{"compound": "triclinic B3C6PN2", "space_group": "P1", "system": "O_N defect (site 2 of 2), 1 in 8", "method": "DFT-PBE", "remark": "doubtful: it includes the strain energy of another functional's geometry", "ΔE_sub [eV]": 0.02}
{"compound": "trigonal BeZnO2", "space_group": "P3m1", "system": "Li_Zn defect, 1 in 9", "method": "DFT-PBE", "ΔE_sub [eV]": -0.06}
{"compound": "trigonal HfSnS4", "space_group": "P-3m1", "system": "Al_Hf defect, 1 in 4", "method": "rev-vdW-DF2", "ΔE_sub [eV]": 3.15}
{"compound": "tetragonal ordered In0.5Al0.5Sb", "space_group": "P-4m2", "system": "Sn_Sb defect, 1 in 16", "method": "DFT-PBE", "remark": "doubtful: it includes the strain energy of another functional's geometry", "ΔE_sub [eV]": 0.84}
{"compound": "W2GeSi3", "space_group": "P2/m", "system": "Zn substituting for Ge, 1 in 4", "method": "rev-vdW-DF2", "remark": "doubtful: it includes the strain energy of another functional's geometry", "ΔE_sub [eV]": 0.09}
{"compound": "rhombohedral TiNbH4", "space_group": "R-3m", "system": "Mn_Ti defect, 1 in 4", "method": "PET-OMat-S (machine-learned potential)", "ΔE_sub [eV]": 1.66}
{"compound": "triclinic GeSi2", "space_group": "P1", "system": "B_Si defect (site 2 of 8), 1 in 16", "method": "PET-OMat-S (machine-learned potential)", "ΔE_sub [eV]": 0.65}
{"compound": "tetragonal ScBSe3", "space_group": "I-4m2", "system": "Co_B defect, under -1.5% of biaxial strain in the (001) plane (on the ordered crystal's own axes), 1 in 5", "method": "DFT-PBE", "ΔE_sub [eV]": -1.01}
{"compound": "orthorhombic Cs2Nb2I3Br3", "space_group": "Amm2", "system": "Cl_I defect (5-fold site), 1 in 9", "method": "DFT (LDA)", "ΔE_sub [eV]": -0.74}
{"compound": "orthorhombic W2MoGe2Si4", "space_group": "Fmm2", "system": "Ti_W defect (next to 2 Ge and 8 Si), 1 in 6", "method": "optB88-vdW", "remark": "doubtful: it includes the strain energy of another functional's geometry", "ΔE_sub [eV]": -0.76}
{"compound": "SrHg", "space_group": "Pm-3m", "system": "Ag substituting for Hg, 1 in 16", "method": "PET-OMAD-S (machine-learned potential)", "ΔE_sub [eV]": 0.76}
{"compound": "trigonal Sn2S2SeTe", "space_group": "P3m1", "system": "As_Te defect, 1 in 4", "method": "PBE+D3(BJ)", "ΔE_sub [eV]": 0.57}